{"compound": "LaZn4", "space_group": "I4/mmm", "method": "PBE", "bulk elastic modulus [GPa]": 67}
{"compound": "Th2Te", "space_group": "P4/nmm", "method": "r2SCAN+rVV10", "bulk elastic modulus [GPa]": 81}
{"compound": "NaBeAs", "space_group": "P-6m2", "method": "r2SCAN+rVV10", "bulk elastic modulus [GPa]": 49}
{"compound": "EuMgGa", "space_group": "Pnma", "method": "r2SCAN", "bulk elastic modulus [GPa]": 40}
{"compound": "CsCl-type IrGa", "method": "PBE", "bulk elastic modulus [GPa]": 219}
{"compound": "YNiB2", "space_group": "Cmcm", "method": "r2SCAN", "bulk elastic modulus [GPa]": 175}
{"compound": "Mg4VO5", "space_group": "I4/mmm", "method": "r2SCAN", "bulk elastic modulus [GPa]": 173}
{"compound": "Mo5PtB2", "space_group": "I4/mcm", "method": "PBE", "bulk elastic modulus [GPa]": 272}
{"compound": "LiUO3", "space_group": "R3c", "method": "r2SCAN+U", "bulk elastic modulus [GPa]": 92}
{"compound": "Al2O2ClF", "space_group": "P2_1", "method": "r2SCAN+rVV10", "bulk elastic modulus [GPa]": 19}
{"compound": "MgMn3Rh4Te4", "space_group": "P-4m2", "method": "r2SCAN", "bulk elastic modulus [GPa]": 110}
{"compound": "C14 YOs2", "space_group": "P6_3/mmc", "method": "r2SCAN", "bulk elastic modulus [GPa]": 225}
{"compound": "KInTe2", "space_group": "I4/mcm", "method": "r2SCAN", "bulk elastic modulus [GPa]": 19}
{"compound": "K2Ti2O3S2", "space_group": "C2/m", "method": "r2SCAN+rVV10", "bulk elastic modulus [GPa]": 54}
{"compound": "Pt5AlSb", "space_group": "P4/mmm", "method": "r2SCAN", "bulk elastic modulus [GPa]": 200}
{"compound": "RbBeAs", "space_group": "C2/m", "method": "r2SCAN+rVV10", "bulk elastic modulus [GPa]": 28}